Computed values

[r²SCAN + SOC] Cs2KScSb2 (cesium potassium scandium antimonide) (Ibam): VB spin splitting = 0.00 meV, linear spin-splitting coefficient for holes = 0.00 eV Å, conduction-band spin splitting = 0.00 meV, spin-splitting coefficient αCB = 0.00 eV Å
[r²SCAN + SOC] Tl2Ag2SnTe4 (thallium silver tin telluride) (Fmm2): VB spin splitting = 13 meV, linear spin-splitting coefficient for holes = 0.30 eV Å, conduction-band spin splitting = 14 meV